harmonic transition-state theory on RPBE//rev-vdW-DF2 run on the reaction HCHO* → CH2* + O* on Ir(111) precovered with 1.9 (Cp) per nm², 1.61 nm² cell (remark: the layer has a lower arrangement that the search missed) finished: base-10 logarithm of the forward reaction rate constant in s⁻¹ at 200 °C = 3.3, base-10 logarithm of the forward reaction rate constant in s⁻¹ at 300 °C = 5.0, base-10 logarithm of the forward reaction rate constant in s⁻¹ at 400 °C = 6.3